Calculated properties

When an excess sulfur atom in a-Ti₃₅Al₁₅N₅₀ (averaged over cells) is calculated with r²SCAN on a learned potential's geometries (remark: a learned potential made the glass; too high, as those sites weren't relaxed in DFT), the median excess energy of the other sites over the most stable one is 4.39 eV.